Computed values

Cd4Zn2SeS3Te2 (C2); PBEsol; compression modulus 56 GPa
orthorhombic intermetallic Hf3Pb (Cmcm); r2SCAN; compression modulus 113 GPa
rhombohedral intermetallic Hf2V3Co (R-3m); MACE-MPA-0 (machine-learned potential); compression modulus 154 GPa
ScAgTe2 (P-421m); PBEsol; compression modulus 54 GPa
AlInGa4P2As4 (C222); BEEF-vdW; compression modulus 62 GPa
tetragonal calcium manganese rhodium phosphide CaMnRhP2 (I-4m2); PBEsol; compression modulus 119 GPa
In2S2Se (Cc); HISS+SOC; compression modulus 22 GPa
CuGe4SSe4 (R3m); PET-OMat-S (machine-learned potential); compression modulus 27 GPa
cubic intermetallic ZrNi4Au (F-43m); PET-OMat-S (machine-learned potential); compression modulus 183 GPa
monoclinic Ba4S3O (C2/m); PET-MAD-S 1.6 (machine-learned potential); compression modulus 45 GPa
orthorhombic intermetallic NiPdAgIn (Pmmm); MACE-MPA-0 (machine-learned potential); compression modulus 114 GPa
tetragonal intermetallic Ca2Ag3La (P4/mmm); PBEsol; compression modulus 45 GPa
BeZn3Hg2S5Se (Cm); PBEsol; compression modulus 69 GPa
NaCuC2 (P4/mmm); PET-MAD-S 1.6 (machine-learned potential); compression modulus 46 GPa
orthorhombic barium gold germanide Ba2Au3Ge (Pmm2); PBEsol; compression modulus 52 GPa
Li2CrOBr5 (Cm); PBEsol; compression modulus 14 GPa
orthorhombic Ge3SiO8 (Cmmm); PBEsol; compression modulus 245 GPa
tetragonal intermetallic PtNiAl2 (I-4m2); PBEsol; compression modulus 186 GPa
orthorhombic TiNb2CN2 (Amm2); PBEsol; compression modulus 293 GPa
orthorhombic indium gallium telluride InGaTe2 (Pmn21); PBEsol; compression modulus 33 GPa
rhombohedral InAl4PAs4 (R3m); SevenNet-l3i5 (machine-learned potential); compression modulus 63 GPa
tetragonal Ga5P4As (I-4); PET-OMat-S (machine-learned potential); compression modulus 72 GPa
Y4PSb3 (Cmmm); PET-OMAD-S (machine-learned potential); compression modulus 68 GPa
Ba3Eu3Ca2Mg4 (I4/mmm); MACE-MPA-0 (machine-learned potential) (remark: not the ground state); compression modulus 16 GPa